{"compound": "Ta self-diffusion along the Σ7 (321)[-111] symmetric tilt grain boundary in bcc Ta", "method": "r2SCAN", "remark": "this method missed its lab check; metastable, as the host can rebuild around the defect; may depend on the cell's width", "self-interstitial migration barrier along [1-45] (Ta) [eV]": 1.93}